{"compound": "HfScRh₂Cu₂Si₄", "space_group": "C222, no. 21", "method": "LDA", "average DOS within approximately ±0.4 eV of the Fermi level [states/eV per atom]": 0.538}
{"compound": "GaAl₃As₄", "space_group": "P2/m, no. 10", "method": "r2SCAN+rVV10", "average DOS within approximately ±0.4 eV of the Fermi level [states/eV per atom]": 0.261}
{"compound": "Sn₄CGe₃", "space_group": "Amm2, no. 38", "method": "PBEsol", "average DOS within approximately ±0.4 eV of the Fermi level [states/eV per atom]": 0.310, "highest phonon frequency at q = 0 for the cell used in the calculation [cm-1]": 469.5}
{"compound": "InGeSb", "space_group": "P2₁3, no. 198", "system": "keeping the AuGeSb lattice", "method": "BEEF-vdW", "average DOS within approximately ±0.4 eV of the Fermi level [states/eV per atom]": 0.528}
{"compound": "MgCo₆P₄", "space_group": "P6̄m2, no. 187", "method": "r2SCAN+rVV10", "average DOS within approximately ±0.4 eV of the Fermi level [states/eV per atom]": 0.541}
{"compound": "Nb₃CuAu₂Zn₆", "space_group": "Cmmm, no. 65", "system": "-3.6% [010] uniaxial strain, lateral dimensions fixed", "method": "optB88-vdW", "average DOS within approximately ±0.4 eV of the Fermi level [states/eV per atom]": 0.404}
{"compound": "Y₂InGaSe", "space_group": "Cm, no. 8", "method": "MS1", "average DOS within approximately ±0.4 eV of the Fermi level [states/eV per atom]": 0.217}
{"compound": "Sc₆InBi₂S₃", "space_group": "C2/m, no. 12", "system": "keeping the Sc₆InGa₂S₃ lattice", "method": "HSE06", "average DOS within approximately ±0.4 eV of the Fermi level [states/eV per atom]": 0.439}